Simulation summary

formula & space group & case & method & result \\
\hline
orthorhombic Fe5Al3 & Cmmm, No. 65 & uniaxial [001] strain of -0.75% & LDA & electronic DOS in a window of about ±0.2 eV centered on the Fermi energy 0.913 states/eV per atom; spin polarization around the Fermi energy -31.70 %; maximum site-projected spin moment 1.933 μB; total energy per atom referenced to zero strain 0.622 meV atom⁻¹; σ (uniaxial, tension positive) -2.616 GPa \\
2H-NbSe2 & - & uniaxial [1-100] strain of +4.5% & r2SCAN+SOC & electronic DOS in a window of about ±0.2 eV centered on the Fermi energy 0.933 states/eV per atom \\
orthorhombic Fe2NiSn3 & Cmmm, No. 65 & - & HSE06 & electronic DOS in a window of about ±0.2 eV centered on the Fermi energy 0.338 states/eV per atom; spin polarization around the Fermi energy -1.12 %; maximum site-projected spin moment 2.982 μB \\
monoclinic Ga3AsSb2 & Cm, No. 8 & - & r²SCAN & electronic DOS in a window of about ±0.2 eV centered on the Fermi energy 0.364 states/eV per atom \\
La2YSbAs & Pmc21 & - & GGA-PBEsol & electronic DOS in a window of about ±0.2 eV centered on the Fermi energy 0.958 states/eV per atom \\
tetragonal TaNi7 & I4/mmm, No. 139 & keeping the TaPd7 lattice & PBEsol+SOC & electronic DOS in a window of about ±0.2 eV centered on the Fermi energy 1.462 states/eV per atom; maximum site-projected spin moment 0.516 μB; max. abs. orbital moment on a single atom 0.076 μB \\
orthorhombic SrNiPb2 & Cmcm, No. 63 & - & GGA-PBEsol & electronic DOS in a window of about ±0.2 eV centered on the Fermi energy 0.607 states/eV per atom \\
cubic Y2Ir6B & Fm-3m, No. 225 & - & mTASK & electronic DOS in a window of about ±0.2 eV centered on the Fermi energy 0.395 states/eV per atom \\
NiAs-type PdSb & - & - & GGA-PBEsol & electronic DOS in a window of about ±0.2 eV centered on the Fermi energy 0.468 states/eV per atom; average electron speed at the Fermi level 7.624 10⁵ m/s; ν_H 0.371; polycrystalline longitudinal sound velocity 4.230 km/s; aggregate shear-wave velocity V_S 1.916 km/s; Debye temperature (elastic) 236.3 K \\
rhombohedral MnTeS2 & R-3m, No. 166 & (0001)-plane biaxial strain: +2%, cell clamped out of plane & r2SCAN-L & electronic DOS in a window of about ±0.2 eV centered on the Fermi energy 0.854 states/eV per atom; average electron speed at the Fermi level 3.436 10⁵ m/s; spin polarization around the Fermi energy -28.66 %; maximum site-projected spin moment 2.291 μB \\
FeCoPd6 & P4/mmm & at 5 GPa & r²SCAN & electronic DOS in a window of about ±0.2 eV centered on the Fermi energy 0.717 states/eV per atom; spin polarization around the Fermi energy -51.31 %; maximum site-projected spin moment 3.463 μB \\
hexagonal Sr2Zn3Al & P-6m2, No. 187 & -2% (11-20) biaxial strain & GGA-PBEsol & electronic DOS in a window of about ±0.2 eV centered on the Fermi energy 0.667 states/eV per atom; avg. in-plane stress (+ = tension) -1.663 GPa \\